Simulation summary

Co₅NiMgO₁₂ in #1 was studied in r2SCAN+U+rVV10, where its magnesium electric field gradient (V_zz) equals -0.84 ×10²¹ V/m², its Mg quadrupolar asymmetry parameter η_Q equals 0.12, its unsigned quadrupole coupling constant (QCC) of Mg equals 4.06 MHz, its maximum magnesium nuclear quadrupole resonance (NQR) frequency equals 1.21 MHz, its nickel electric field gradient (V_zz) equals 2.88 ×10²¹ V/m² and its Ni quadrupolar asymmetry parameter η_Q equals 0.54.
GaAgCu₂Sc₄ in #166 was studied in r²SCAN, where its copper electric field gradient (V_zz) equals 0.05 ×10²¹ V/m², its Cu quadrupolar asymmetry parameter η_Q equals 0.00, its unsigned quadrupole coupling constant (QCC) of Cu equals 0.245 MHz, its maximum copper nuclear quadrupole resonance (NQR) frequency equals 0.123 MHz, its silver electric field gradient (V_zz) equals -1.66 ×10²¹ V/m² and its Ag quadrupolar asymmetry parameter η_Q equals 0.00.
Rh₂LaSbP in #129 was studied in r²SCAN, where its lanthanum electric field gradient (V_zz) equals -3.98 ×10²¹ V/m², its La quadrupolar asymmetry parameter η_Q equals 0.00, its unsigned quadrupole coupling constant (QCC) of La equals 19.8 MHz, its maximum lanthanum nuclear quadrupole resonance (NQR) frequency equals 4.25 MHz, its antimony electric field gradient (V_zz) equals -0.63 ×10²¹ V/m² and its Sb quadrupolar asymmetry parameter η_Q equals 0.00.
Within r²SCAN, SrCaGa in Pnma is found to have a strontium electric field gradient (V_zz) of 3.15 ×10²¹ V/m², a Sr quadrupolar asymmetry parameter η_Q of 0.30, an unsigned quadrupole coupling constant (QCC) of Sr of 23.2 MHz, a maximum strontium nuclear quadrupole resonance (NQR) frequency of 3.85 MHz, a calcium electric field gradient (V_zz) of 0.81 ×10²¹ V/m² and a Ca quadrupolar asymmetry parameter η_Q of 0.54.